{"formula": "CrMoNi6", "sg": "Pmm2", "case": "1/1 superlattice", "xc": "DFT (PBEsol)", "remark": "doubtful: it includes the strain energy of another functional's geometry", "E_form [eV/atom]": -0.04}
{"formula": "TiCrN2", "sg": "P4/nmm", "case": "2/2 superlattice", "xc": "MACE-MPA-0 (machine-learned potential)", "remark": "not the ground state", "E_form [eV/atom]": -1.11}
{"formula": "RuIrCo", "sg": "P3m1", "xc": "SevenNet-l3i5 (machine-learned potential)", "E_form [eV/atom]": 0.05}
{"formula": "NbSe2", "case": "ultrathin sheet", "xc": "rev-vdW-DF2", "E_form [eV/atom]": -0.77}
{"formula": "NbWS2Te2", "sg": "P3m1", "xc": "DFT-LDA", "E_form [eV/atom]": -0.67}
{"formula": "Co6AgIr", "sg": "P-3m1", "case": "2 + 2 superlattice", "xc": "DFT (PBE)", "E_form [eV/atom]": 0.15}
{"formula": "ordered Mg0.25Cd0.25Zn0.5O", "sg": "P-4m2", "case": "2/2 superlattice", "xc": "DFT-LDA", "E_form [eV/atom]": -1.89}
{"formula": "TaVN2", "sg": "Imm2", "xc": "revPBE", "remark": "doubtful: it includes the strain energy of another functional's geometry", "E_form [eV/atom]": -1.00}
{"formula": "MgFeS2O8", "sg": "Amm2", "case": "2/2 superlattice", "xc": "DFT (PBE)", "E_form [eV/atom]": -1.60}
{"formula": "Nb2TiCN2", "sg": "Pm", "xc": "DFT (PBEsol)", "E_form [eV/atom]": -0.98}
{"formula": "CoPdNi2Ge2Si2", "sg": "Pm", "case": "2/2 superlattice", "xc": "vdW-DF-C09", "remark": "doubtful: it includes the strain energy of another functional's geometry", "E_form [eV/atom]": -0.42}
{"formula": "ordered GeS0.5Te0.5", "sg": "Cm", "xc": "LAK", "remark": "doubtful: it includes the strain energy of another functional's geometry", "E_form [eV/atom]": 0.05}
{"formula": "PbSnSSe", "sg": "P4/mmm", "xc": "DFT (PBEsol)", "E_form [eV/atom]": -0.48}
{"formula": "TiSiN2O", "sg": "Cc", "xc": "SevenNet-l3i5 (machine-learned potential)", "E_form [eV/atom]": -1.75}
{"formula": "cubic CsPbBr3", "sg": "Pm-3m", "xc": "DFT (PBEsol)", "E_form [eV/atom]": -1.42}
{"formula": "ZnCdHg4S2Te4", "sg": "P3m1", "case": "2 + 2 superlattice", "xc": "DFT (PBE)", "E_form [eV/atom]": -0.26}
{"formula": "TaWGeSi3", "sg": "Cm", "xc": "DFT-LDA", "remark": "doubtful: it includes the strain energy of another functional's geometry", "E_form [eV/atom]": -0.37}
{"formula": "ZrTaN2", "sg": "C2/m", "xc": "r2SCAN meta-GGA", "E_form [eV/atom]": -1.58}
{"formula": "PbHgTe2", "case": "sheet", "xc": "DFT-LDA", "remark": "doubtful: it includes the strain energy of another functional's geometry", "E_form [eV/atom]": 0.00}
{"formula": "PtNiGe2", "sg": "Pmn21", "xc": "DFT (PBE)", "remark": "doubtful: it includes the strain energy of another functional's geometry", "E_form [eV/atom]": -0.30}
{"formula": "CsAuTe", "sg": "Pmma", "xc": "DFT (PBEsol)", "E_form [eV/atom]": -0.66}
{"formula": "MnCoNi", "sg": "I4mm", "xc": "DFT-LDA", "remark": "doubtful: it includes the strain energy of another functional's geometry", "E_form [eV/atom]": 0.04}
{"formula": "Ti2NbVSi3Pd", "sg": "Pmmm", "case": "2/2 superlattice", "xc": "optB86b-vdW", "remark": "doubtful: it includes the strain energy of another functional's geometry", "E_form [eV/atom]": -0.47}
{"formula": "CaMgAsBr", "sg": "Pmm2", "xc": "DFT (PBEsol)", "E_form [eV/atom]": -1.04}
{"formula": "Ba2Cd2BiAsF2", "sg": "P4mm", "case": "1/1 superlattice", "xc": "DFT (PBE)", "E_form [eV/atom]": -1.80}
{"formula": "ordered Cd0.5Zn0.5Se0.5Te0.25S0.25", "sg": "P3m1", "case": "1/1 superlattice", "xc": "DFT (PBE)", "remark": "doubtful: it includes the strain energy of another functional's geometry", "E_form [eV/atom]": -0.61}
{"formula": "InGaAlAs3", "sg": "Pm", "case": "1/1 superlattice", "xc": "PET-OMat-S (machine-learned potential)", "E_form [eV/atom]": -0.33}
{"formula": "ordered Mo0.5W0.5GeSi", "sg": "P4mm", "case": "2/2 superlattice", "xc": "r2SCAN+rVV10", "remark": "doubtful: it includes the strain energy of another functional's geometry", "E_form [eV/atom]": -0.19}
{"formula": "ordered ZrMo0.5W0.5N2", "sg": "P-6m2", "case": "1/1 superlattice", "xc": "r2SCAN meta-GGA", "E_form [eV/atom]": -0.99}
{"formula": "CuRuRhNiAl4", "sg": "Pm", "case": "2/2 superlattice", "xc": "WC", "remark": "doubtful: it includes the strain energy of another functional's geometry", "E_form [eV/atom]": -0.67}
{"formula": "Hf4CN", "sg": "Cmmm", "case": "1/1 superlattice", "xc": "MACE-MPA-0 (machine-learned potential)", "E_form [eV/atom]": -0.99}
{"formula": "Sr2TiRuO6", "sg": "P4/mmm", "xc": "SevenNet-0 (machine-learned potential)", "E_form [eV/atom]": -2.49}